Simulation summary

- Ti2ZnGe3 (space group Amm2): DFT (r2SCAN) cell parameter a 3.664 angstrom, cell parameter along the b axis 3.674 angstrom, c 13.98 angstrom, density 6.690 g/cm^3, avg. NN distance r_NN 2.613 angstrom, separation of the closest pair of atoms 2.596 angstrom
- Ba3Cu4P4 (space group P-3m1), B substituting for P (BP) (3-fold site), on 1 of 12 sublattice sites: MACE-MPA-0 (machine-learned potential) substitution energy 3.30 eV
- CrIn2S4 (space group Imma): BEEF-vdW net magnetic moment μ 0.47 μB per atom
- HgNO3I (space group Pnma), nanosheet, 2L: DFT (LDA) orientationally averaged effective hole mass (harmonic average) 3.476 mₑ
- Sn4PSe3 (space group I4/mmm): DFT (r2SCAN) DOS near E_F (about ±0.2 eV) 0.368 states/eV per atom
- ZrOsAs(10-10) surface (space group P-62m), thickness t = 17.0 Å: PET-OMAD-S (machine-learned potential) surface energy γ 2.19 J/m²
- BaCaSn(001) surface (space group Pnma), thickness t = 19.1 Å: HSE03 calculated band-gap energy 0.55 eV
- B2 MnPd: DFT (r2SCAN) DOS near E_F (about ±0.4 eV) 0.481 states/eV per atom, maximum spin magnetic moment on a single atom 4.287 μ_B [experiment: MnPd (CuAuI type, P4/mmm): ordered moment = 4.4 μB (for Mn, 298 K, neutron diffraction)]
- In3GaAl3P7 (space group Cm): hybrid DFT (HSE06) calculated widest gap in the density of states around E_F 1.844 eV, calculated electronic gap between occupied and empty levels 1.844 eV
- MnFe2Co8Ni (space group Cmm2): DFT (PBEsol) (remark: doubtful) DOS near E_F (about ±0.4 eV) 1.239 states/eV per atom, DOS spin polarization near E_F -36.07 %, maximum spin magnetic moment on a single atom 2.455 μ_B
- Ca2CuO3 (space group Immm), (100) surface, 8.1 Å film: DFT (PBEsol) DOS near E_F (about ±0.2 eV) 0.235 states/eV per atom
- Ta2Co5NiAl4 (space group I4/mmm): DFT (PBEsol) DOS near E_F (about ±0.4 eV) 0.605 states/eV per atom, Hill-averaged shear modulus G_H 107.7 GPa, E_Hill 275.4 GPa, maximum phonon frequency at Γ (simulation cell) 396.1 cm⁻¹, energy relative to the composition-weighted average of TaCo3Al2 and TaNi3Al2 in their P4/mmm forms 0.302 meV per atom, Poisson's ratio from the Hill-averaged bulk and shear moduli 0.278
- wurtzite ZnO (space group P63mc), Pt substituting for Zn, 1 in 18: DFT (PBEsol) net spin magnetization integrated over the cell 2 μ_B, maximum spin magnetic moment on a single atom 0.955 μ_B
- L12 Pt3Ag, As substituting for Ag (AsAg), on 1 of 8 sublattice sites: DFT (LDA) DOS near E_F (about ±0.4 eV) 0.866 states/eV per atom
- scandium orthoaluminate (ScAlO3) (space group P2_1/m), (010)-oriented surface, thickness t = 6.5 Å: hybrid DFT (HSE06) calculated band-gap energy 4.94 eV
- L10 CoNi: DFT (r2SCAN) calculated band-gap energy 0.00 eV